Calculated properties

formula; symmetry; case; functional; remark; E_f [eV]; expt.
potassium selenide; I4/mmm, tetragonal; V_Se⁰ defect, under +1.5% of biaxial strain in the (001) plane, 24-atom cell, K-rich; GGA-PBEsol; -; 0.5; -
BeCo2O3; Imm2, orthorhombic; V_Be⁰ defect, 30-atom cell, from the pure elements; GGA-PBE; doubtful; 3.9; -
Ga3AlAs4; Amm2, orthorhombic; As_Ga⁰ defect (site 1 of 2), 32-atom cell, from the pure elements; PBE+D3(BJ); doubtful: it includes the strain energy of another functional's geometry; 1.9; -
ilmenite-type lithium niobate; -; V_Nb⁰ defect, 40-atom cell, from the pure elements; PET-OMat-S (machine-learned potential); -; 15.2; -
Hf3TiO8; I-42m, tetragonal; V_O⁰ defect (4-fold site), 24-atom cell, from the pure elements; optB88-vdW; -; 6.3; -
Sc2GaN3; P-3m1, trigonal; Li_i⁰ defect, under -0.5% of biaxial strain in the (0001) plane ({111} on the underlying cubic axes), 24-atom cell, from the pure elements; GGA-PBE; doubtful: it includes the strain energy of another functional's geometry; 2.8; -
HfSnS4; P-3m1; neutral Sn-on-Hf antisite, 24-atom cell, from the pure elements; r2SCAN+D3(BJ); -; 4.5; -
CuBiSCl2; Cmcm, orthorhombic; S_i⁰ defect, 30-atom cell, from the pure elements; PBEsol+D3(BJ); doubtful: it includes the strain energy of another functional's geometry; 0.4; -
Ta; Im-3m; neutral Ta vacancy, 32-atom cell, from the pure elements; GGA-PBEsol; -; 3.0; Ta (bcc, Im-3m): vacancy formation energy 2.8 eV
Bi2SbTe3; P3m1; neutral Te vacancy (site 4 of 6), 36-atom cell, from the pure elements; PBE+D3(BJ); doubtful; 1.9; -
RbAu4In6; P-6m2, hexagonal; Au_In⁰ defect (4-fold site), 33-atom cell, from the pure elements; PET-OMAD-S (machine-learned potential); -; 0.5; -
Ge2Sc2Te5; P-3m1, trigonal; V_Te⁰ defect (next to 3 Ge and 3 Sc), 36-atom cell, from the pure elements; r2SCAN+rVV10; -; 2.6; -
Au2Ag; Immm, orthorhombic; V_Ag⁰ defect, 27-atom cell, Ag-rich; GGA-PBEsol; -; 0.8; -
TaWSe4; -; V_Se⁰ defect (next to 1 Ta and 2 W) in a sheet, 36-atom cell, from the pure elements; SevenNet-l3i5 (machine-learned potential); -; 2.0; -
zirconium nitride; P6_3/mmc, hexagonal; N_i⁰ defect, 36-atom cell, Zr-rich; MACE-MPA-0 (machine-learned potential); -; 6.2; -
Si6CGe5; P3m1, trigonal; V_Si⁰ defect (site 3 of 6), 36-atom cell, from the pure elements; PET-OMat-S (machine-learned potential); -; 2.1; -
cadmium hafnate; R3c, rhombohedral; V_Cd⁰ defect, 70-atom cell, from the pure elements; GGA-PBE; doubtful: it includes the strain energy of another functional's geometry; 4.7; -
cadmium chloride; -; V_Cl⁰ defect in a sheet, 36-atom cell, Cd-rich; GGA-PBEsol; -; 1.7; -
RbKBrI; P4/mmm, tetragonal; V_Br⁰ defect, 32-atom cell, from the pure elements; GGA-PBEsol; -; 4.0; -
Ti2SiGe; P-6m2, hexagonal; V_Ge⁰ defect, 36-atom cell, from the pure elements; r²SCAN; doubtful: it includes the strain energy of another functional's geometry; 2.6; -
WMoSTe3; P3m1, trigonal; V_Te⁰ defect (site 3 of 3), 24-atom cell, from the pure elements; DFT-LDA; doubtful: it includes the strain energy of another functional's geometry; 3.3; -
Sn2Ge2SSe3; Pm, monoclinic; V_Ge⁰ defect (site 2 of 4), 32-atom cell, from the pure elements; r2SCAN+rVV10; -; 1.4; -
NbMo3N4; P-6m2, hexagonal; V_Mo⁰ defect (site 2 of 2), 32-atom cell, from the pure elements; PET-OMat-S (machine-learned potential); -; 0.7; -
Y3Pd4; R-3, rhombohedral; Y_Pd⁰ defect (site 2 of 3), 28-atom cell, Pd-rich; BLYP; doubtful: it includes the strain energy of another functional's geometry; 4.1; -
HfTiN2; P4/mmm; neutral N vacancy (next to 4 Hf and 2 Ti), 32-atom cell, from the pure elements; r²SCAN; -; 3.9; -
LiLa4AuO8; Cmmm, orthorhombic; H_i⁰ defect, 28-atom cell, from the pure elements; GGA-PBEsol; -; 0.5; -
phi-AgIn2; I4/mcm, tetragonal; V_In⁰ defect, 24-atom cell, Ag-rich; GGA-PBEsol; doubtful: it includes the strain energy of another functional's geometry; 1.1; -
Ti3CoNi4Si4; Pm, monoclinic; V_Ni⁰ defect (site 4 of 4), 24-atom cell, from the pure elements; MACE-MPA-0 (machine-learned potential); -; 2.2; -
cadmium silicon phosphide; P3m1, trigonal; Cd_P⁰ defect (next to 1 Cd and 3 Si), 36-atom cell, from the pure elements; SevenNet-l3i5 (machine-learned potential); -; 0.4; -
InAlN2; P3m1, trigonal; V_In⁰ defect, 36-atom cell, from the pure elements; DFT-LDA; doubtful: it includes the strain energy of another functional's geometry; 6.4; -
HfZr3O8; Amm2; neutral Zr interstitial, 24-atom cell, from the pure elements; DFT-LDA; doubtful: it includes the strain energy of another functional's geometry; 2.1; -
silicon carbide; Imm2, orthorhombic; C_Si⁰ defect, under +2.25% of biaxial strain in the (110) plane, 32-atom cell, Si-rich; rVV10; doubtful: it includes the strain energy of another functional's geometry; 4.3; -